First-principles data

Within MEAM (force field), Co2Ni5Al7 [P2/m] (-1.2% biaxial strain in the (010) plane) is found to have a volume of 12 A^3/atom.